DFT results

fully strained Si<sub>0.5</sub>Ge<sub>0.5</sub>(001)-(2×1) on the Si lattice, H-covered, in-plane strain −2.0%, reaction PH3(g) + H* → PH2* + H2(g) (exchange with a surface group; the two bonds swap partners) at a surface Si atom, 2.36 nm² slab cell | HSE06-D3(BJ)//r2SCAN+rVV10 (remark: not checked against measurements; one random arrangement of the alloy) | surface reaction barrier from the adsorbed reactant, E<sub>act</sub> 2.15 eV | relative energy of the transition state (zero = separated reactants) 1.82 eV | reverse barrier height with respect to the products in their adsorbed state 2.24 eV | overall barrier height, largest energy difference between any state and a later, higher one, counting desorption 2.15 eV
clean W(110), reaction [C2H3O2]* + WCl5 → Cl* + [C2H3O2]WCl4* at a full inhibitor layer of acetic acid (bound by AcOH → C2H3O2* + ½ H2; 7.4 per nm²), lateral cell area: 1.48 nm² | optB88-vdW//r2SCAN+rVV10 (remark: not checked against measurements; from a constrained structure, not a true saddle; the adsorbed precursor is ionized, so this holds only at about one per cell) | E<sub>TS</sub> − E<sub>IS</sub>, with the adsorbed state as initial state (IS) 4.29 eV
clean Si(001)-(2×1) surface, reaction AsH3(g) → AsH2* + H* (dissociative adsorption; AsH2 goes to the Si atom and H to the C atom) at the two atoms of one dimer (bare Si and bare C), 2.36 nm² slab cell | RPBE//r2SCAN+rVV10 (remark: r2SCAN+rVV10 missed its lab check on barriers) | surface reaction barrier from the adsorbed reactant, E<sub>act</sub> 0.60 eV | relative energy of the transition state (zero = separated reactants) 0.41 eV | reverse reaction barrier 2.44 eV
clean Ge(001)-(2×1) surface, ε<sub>xx</sub> = ε<sub>yy</sub> = −1.5%, reaction GeH4(g) → GeH3* + H* (dissociative adsorption) at the two atoms of one dimer (bare Ge and bare Ge), 2.48 nm² slab cell | rev-vdW-DF2//r2SCAN+rVV10 (remark: r2SCAN+rVV10 missed its lab check on barriers) | surface reaction barrier from the adsorbed reactant, E<sub>act</sub> 0.70 eV | relative energy of the transition state (zero = separated reactants) 0.41 eV | reverse reaction barrier 1.70 eV | overall kinetic barrier (largest cumulative energy climb between any state and a later one) 0.70 eV
pristine monoclinic HfO<sub>2</sub>(001), etch step (*F)3(*O)2(*OH)HfF → the surface without it + HfF4(g) (HfF4 leaving; once the site has reacted with 4 HF), lateral cell area of 1.06 nm² | ωB97M-V//r2SCAN+rVV10 (remark: not checked against measurements; it's only for a move to another site; the saddle may be that of another motion; the surface is metastable, as it has a lower form) | activation barrier 1.93 eV | energy barrier of the back reaction from the adsorbed products 0.97 eV | maximum energy climb along the path through desorption, from any state to a later one 3.83 eV
clean Si(001)-(2×1) with rebonded SB steps, reaction SiH3CH3(g) → SiH2CH3* + H* (dissociative adsorption) at two neighbouring rebonded atoms at a step's foot (bare Si and bare Si), 4.73 nm² slab cell | HSE06-D3(BJ)//r2SCAN+rVV10 (remark: r2SCAN+rVV10 missed its lab check on barriers; other bonds change too; the steps were kept buckled, though a level form with spins is lower in some methods) | surface reaction barrier from the adsorbed reactant, E<sub>act</sub> 0.36 eV
α-cristobalite SiO<sub>2</sub>(101) surface with a single-silanol density of 4.9 nm⁻², reaction O-AlMe(OiPr)* + H → O-AlMe(OCMe2)* + H2 (hydrogen abstraction by a radical; following O-H* + AlMe2(OiPr) → O-AlMe(OiPr)* + CH4; the grafted Al is bonded to one O and one OH of the surface), 1.63 nm² slab cell | RPBE//r2SCAN+rVV10 (remark: not checked against measurements) | surface reaction barrier from the adsorbed reactant, E<sub>act</sub> -0.02 eV | relative energy of the transition state (zero = separated reactants) 0.08 eV | reverse barrier height with respect to the products in their adsorbed state 0.63 eV | overall barrier height, largest energy difference between any state and a later, higher one, counting desorption 0.10 eV
OH-terminated wz-CoO(0001), 5.7 bridge-bonded OH per nm², a model for cobalt's native oxide, reaction O-H* + Hf(OiPr)4 → O-Hf(OiPr)3* + iPrOH (Hf(OiPr)4 = tetraisopropoxohafnium), lateral cell area: 1.40 nm² | r2SCAN+rVV10 (remark: this method missed its lab check on barriers; includes a rearrangement of the surface) | E<sub>TS</sub> − E<sub>IS</sub>, with the adsorbed state as initial state (IS) 0.50 eV